Computed values

PBEsol predicts that Sc-site Pb in Sc2AlN3 [Immm, no. 71] (on 1 of 10 sublattice sites) has an energy of substitution of 7.64 eV. PBEsol predicts that Ti-site Zr in TiW2 [P-3m1, no. 164] (on 1 of 9 sublattice sites) has an energy of substitution of 0.68 eV. LAK gives Ga-site Si (site 1 of 2) in ordered Ga0.25Al0.75N [Cm, no. 8] (on 1 of 4 sublattice sites) (remark: doubtful: it includes the strain energy of another functional's geometry) an energy of substitution of 2.00 eV. PBEsol gives Si-site Ce (site 1 of 4) in GeSi2N4 [Pm, no. 6] (on 1 of 12 sublattice sites) an energy of substitution of 1.94 eV. PBEsol predicts that In substituting for Sn in SnSi2Ge3 [P3m1] (1 in 4) (remark: doubtful) has an energy of substitution of 0.15 eV. PBE gives Nb-site Pb in NbWMo [P3m1, no. 156] (on 1 of 9 sublattice sites) (remark: doubtful: it includes the strain energy of another functional's geometry) an energy of substitution of 3.06 eV. PW91 predicts that N-site Ge in Ga2Al2NP3 [C2, no. 5] (on 1 of 4 sublattice sites) (remark: doubtful: it includes the strain energy of another functional's geometry) has an energy of substitution of 2.56 eV. r2SCAN predicts that Sb-site Ge in Hf6NiSb2 [P31m, no. 157] (on 1 of 6 sublattice sites) (remark: doubtful: it includes the strain energy of another functional's geometry) has an energy of substitution of -0.08 eV. r2SCAN+rVV10 predicts that Zn-site Sb (site 2 of 2) in ordered Cd0.5Zn0.5Te [P1, no. 1] (on 1 of 8 sublattice sites) (remark: doubtful: it includes the strain energy of another functional's geometry) has an energy of substitution of 2.53 eV. LDA predicts that Se-site P in hexagonal ZnSe ((0001)-oriented, in-plane biaxial strain of +2%, 1 of 18 sites doped) (remark: doubtful: it includes the strain energy of another functional's geometry) has an energy of substitution of 2.03 eV. PW91 gives Sn substituting for P in cristobalite-type BPO4 [I-4] (1 in 5) (remark: doubtful: it includes the strain energy of another functional's geometry) an energy of substitution of 5.73 eV. PET-OMat-S (machine-learned potential) predicts that Pt-site Pd in Cu3Au-type PtNi3 (on 1 of 8 sublattice sites) has an energy of substitution of 0.36 eV.